DFT results

Calculations on the gas-phase silylation MoBr4 + SiHCl3 → Mo(SiCl3)Br3 + HBr with ωB97X-D3(BJ) yield a Mo-Si distance (new bond in the first product) of 2.43 Å, a Mo-Si Mayer bond order (new bond in the first product) of 1.02, a Hirshfeld charge on the Mo in the first product of 0.41 e, a H-Br distance (new bond in the second product) of 1.42 Å and a H-Br Mayer bond order (new bond in the second product) of 0.99.